Simulation summary

At the DFT-PBEsol level, MnCoPdNi (110) [Pmm2, orthorhombic] (8.5 Å thick film) shows a DOS near E_F (about ±0.2 eV) of 0.965 states/eV per atom, a spin polarization near E_F of -51.07 % and a maximum site-projected spin moment of 3.605 μB. At the DFT-PBEsol level, Li2Sn5 (100) [P4/mbm, tetragonal] (5.1 Å thick film) shows a DOS near E_F (about ±0.2 eV) of 0.442 states/eV per atom. According to DFT-PBE, InPb [R-3m, rhombohedral] has a DOS near E_F (about ±0.2 eV) of 0.469 states/eV per atom and a Fermi-surface average of v_F of 11.48 10⁵ m/s. At the DFT (LDA) level, TiO (11-20) [P-6m2, hexagonal] (7.0 Å thick film) shows a DOS near E_F (about ±0.2 eV) of 0.879 states/eV per atom. At the DFT-r2SCAN level, MoCoSi (110) [F-43m, cubic] (5.9 Å thick film) shows a DOS near E_F (about ±0.2 eV) of 0.532 states/eV per atom and a maximum site-projected spin moment of 0.001 μB. According to DFT (LDA), rocksalt GdN (001) (4.9 Å thick film) has a DOS near E_F (about ±0.2 eV) of 0.028 states/eV per atom, a spin polarization near E_F of 73.02 % and a maximum site-projected spin moment of 6.790 μB. According to DFT-r2SCAN, PtPd3Ni2Si3 (010) [Amm2, orthorhombic] (15.8 Å thick film) has a DOS near E_F (about ±0.2 eV) of 0.262 states/eV per atom. At the DFT-r2SCAN level, VFe2Co [P4/mmm] (remark: doubtful) shows a DOS near E_F (about ±0.2 eV) of 0.668 states/eV per atom, a Fermi-surface average of v_F of 3.331 10⁵ m/s, a spin polarization near E_F of -18.38 % and a maximum site-projected spin moment of 2.571 μB. According to DFT-PBEsol, a (001) film of NiSi (about 9 Å thick) has a DOS near E_F (about ±0.2 eV) of 0.331 states/eV per atom. According to DFT-PBE, ordered PtGe0.5Si0.5 (100) [Pmma, orthorhombic] (9.8 Å thick film) has a DOS near E_F (about ±0.2 eV) of 0.192 states/eV per atom. At the DFT-PBEsol level, NbO2 (100) [C2/m, monoclinic] (12.2 Å thick film) shows a DOS near E_F (about ±0.2 eV) of 0.407 states/eV per atom. According to DFT-PBEsol, bcc Fe (001) (8.5 Å thick film) has a DOS near E_F (about ±0.2 eV) of 1.438 states/eV per atom, a spin polarization near E_F of -24.67 % and a maximum site-projected spin moment of 2.862 μB. At the DFT-PBE level, SnSb (100) [I-4m2, tetragonal] (6.1 Å thick film) shows a DOS near E_F (about ±0.2 eV) of 0.508 states/eV per atom. According to DFT-PBEsol, TiVSi4 (010) [Amm2, orthorhombic] (6.9 Å thick film) has a DOS near E_F (about ±0.2 eV) of 0.525 states/eV per atom. According to DFT-PBE, the (0001) surface of hcp Cu [P63/mmc] (6.2 Å film) (remark: doubtful) has a DOS near E_F (about ±0.2 eV) of 0.360 states/eV per atom. According to DFT-PBEsol, the (010) surface of TiSi [Cmmm] (12.4 Å film) has a DOS near E_F (about ±0.2 eV) of 0.674 states/eV per atom. At the DFT-PBEsol level, ordered FeGe0.5Si0.5 (001) [P2_1, monoclinic] (4.5 Å thick film) shows a DOS near E_F (about ±0.2 eV) of 0.725 states/eV per atom, a spin polarization near E_F of -32.08 % and a maximum site-projected spin moment of 1.995 μB. According to WC, ZrTaMo (010) [Cmmm, orthorhombic] (20.8 Å thick film) has a DOS near E_F (about ±0.2 eV) of 1.266 states/eV per atom. At the PBE+D3(BJ) level, a two-dimensional structure of SnCuO2 [P4mm, tetragonal] (4 layers thick) (remark: doubtful) shows a DOS near E_F (about ±0.2 eV) of 0.417 states/eV per atom. According to DFT-PBEsol, the (11-20) surface of AlB2-type MgB2 [P6/mmm] (4.6 Å film) has a DOS near E_F (about ±0.2 eV) of 0.475 states/eV per atom. At the DFT-r2SCAN level, RuNi (10-10) [R-3m, rhombohedral] (4.5 Å thick film) shows a DOS near E_F (about ±0.2 eV) of 1.792 states/eV per atom. At the DFT-PBEsol level, TiN (110) (4.5 Å thick film) (remark: doubtful: the k-mesh, or the interpolation on it, may be too coarse) shows a DOS near E_F (about ±0.2 eV) of 0.557 states/eV per atom. At the DFT-PBEsol level, a (11-20) film of Zr (about 8 Å thick, with Nb for the outermost Zr) shows a DOS near E_F (about ±0.2 eV) of 1.400 states/eV per atom. At the BLYP level, TiFeSb (110) [F-43m, cubic] (8.3 Å thick film) shows a DOS near E_F (about ±0.2 eV) of 0.755 states/eV per atom, a spin polarization near E_F of -40.08 % and a maximum site-projected spin moment of 1.841 μB.